{"compound": "orthorhombic ordered Ta₀.₅Nb₀.₅As", "space_group": "Pmm2", "method": "LAK", "N(E) within ~0.2 eV of EF [states/eV per atom]": 0.158}
{"compound": "tetragonal Al₂NAs", "space_group": "P4̄m2", "method": "DFT (PBE)", "N(E) within ~0.2 eV of EF [states/eV per atom]": 0.228, "mean carrier speed at the Fermi energy [10⁵ m/s]": 4.757}